1. rhombohedral Nb₃VTe₈ [R3̄m], two-dimensional structure, 2-layer slab: rVV10 (remark: not the ground state) cleavage energy 0.46 J/m²
2. CoB2O4 [C2/c], Sb substituting for Co, 25% Sb: optB88-vdW (remark: not the ground state) net μ_spin per cell 8 μB, maximum local spin moment 2.431 μB
3. rhombohedral Hf₃Zr₉O₄ [R32], S(O) center (next to 3 Hf and 3 Zr), 1 of 8 replaced: r2SCAN+D3(BJ) energy of substitution 2.93 eV
4. orthorhombic Cs₂PdTe₂(100) surface [Immm], thickness t = 8.1 Å: r2SCAN+rVV10 IP 2.66 eV
5. monoclinic Fr₂ZnTe₂ [C2/c], As(Te) center, 1 of 12 replaced: PBEsol net μ_spin per cell 1 μB, maximum local spin moment 0.366 μB
6. RuIr3 [Pm-3m], (111) surface, 4.4 Å film: r2SCAN+SOC WF 5.35 eV
7. Zr₃In, (0001)-oriented slab, approximately 10 Å thick: LDA WF 4.30 eV
8. trigonal tantalum disilicide [P3₁12], Ru(Ta) center, 1 of 9 replaced: r2SCAN density of states within about 0.4 eV of the Fermi energy 0.258 states/eV per atom
9. Hg8SeTe7 [P-42m], Ga substituting for Hg (next to 1 Se and 3 Te), 6.25% Ga: PBEsol calculated E_gap (HOMO-LUMO) 0.000 eV
10. tetragonal Mg₄PtCu(100) surface [I422], thickness t = 6.4 Å: r2SCAN (remark: doubtful) density of states within about 0.2 eV of the Fermi energy 0.377 states/eV per atom
11. rhombohedral Na₂LiIrCl₆ [R3], Cd(Na) center (site 1 of 2), 1 of 8 replaced: r2SCAN net μ_spin per cell 1 μB, maximum local spin moment 0.196 μB
12. YNiCu, (110)-oriented slab, slab thickness of about 9 Å, surface indexed in the ordered cell: HSE06 WF 3.06 eV